Computed values

Q: What does r2SCAN give for Ca2PtO4 (space group Pbam)?
A: The heat of formation is -2.2 eV atom⁻¹.

Q: What does HSE06 give for CuAg3In2 (space group P2/m)?
A: The atomic volume is 18 Å³ per atom.

Q: What does PBEsol give for MgHg2Zn3S6 (space group P3m1)?
A: The ΘD (elastic) is 248.8 K.

Task: estimate the r2SCAN result for Cu8PdPt (space group P4/m) (at the lattice parameters of Ir8PdPt).
Answer: wavenumber of the lowest-lying optical phonon at the Brillouin zone centre (negative if imaginary) 72.37 cm^-1